Calculated properties

PET-OMAD-S (machine-learned potential) gives tetragonal K-Rb-Au compound KRbAu2 (space group #123) a lowest optical phonon at the zone centre (negative if imaginary) of 41.20 cm⁻¹.